formula; method; result
ZrS₂(0001) on BiOF(001); r²SCAN+rVV10 with HSE06 band edges; "valence band discontinuity ΔE_v (positive if higher in ZrS₂) 0.686 eV; conduction band discontinuity ΔE_c (positive if higher in ZrS₂) -1.85 eV"
P63/mmc CaIn2P2(0001) on Fd-3m Si(111), fit 3; r²SCAN+rVV10 with HSE06 band edges; "valence band discontinuity ΔE_v (positive if higher in CaIn₂P₂) 0.584 eV; conduction band discontinuity ΔE_c (positive if higher in CaIn₂P₂) 0.610 eV"
SrS(100) on KGa₃(112); r²SCAN+rVV10 with HSE06 band edges; "valence band discontinuity ΔE_v (positive if higher in SrS) -2.04 eV; conduction band discontinuity ΔE_c (positive if higher in SrS) 0.853 eV"
hexagonal CdS(101̄0) on tetragonal PbTiO₃(100); r²SCAN+rVV10 with HSE06 band edges; "valence band discontinuity ΔE_v (positive if higher in CdS) 0.297 eV; conduction band discontinuity ΔE_c (positive if higher in CdS) -0.369 eV"
P63mc CdBr2(0001) [4H polytype] on P-31m InSiTe3(0001); r²SCAN+rVV10 with HSE06 band edges; "valence band discontinuity ΔE_v (positive if higher in CdBr₂) -2.43 eV; conduction band discontinuity ΔE_c (positive if higher in CdBr₂) 0.583 eV"
P4/nmm BiOI(001) on C2/m Al2O3(100); r²SCAN+rVV10 with HSE06 band edges; "valence band discontinuity ΔE_v (positive if higher in BiOI) 0.966 eV; conduction band discontinuity ΔE_c (positive if higher in BiOI) -3.66 eV"
InAs(110) on PbS(110), lattice match 3; r²SCAN+rVV10 with HSE06 band edges; "valence band discontinuity ΔE_v (positive if higher in InAs) 0.175 eV; conduction band discontinuity ΔE_c (positive if higher in InAs) 0.0224 eV"
RuP₂(101) on FeAs₂(101), lattice match 2; r²SCAN+rVV10 with HSE06 band edges; "valence band discontinuity ΔE_v (positive if higher in RuP₂) 0.109 eV; conduction band discontinuity ΔE_c (positive if higher in RuP₂) -0.169 eV"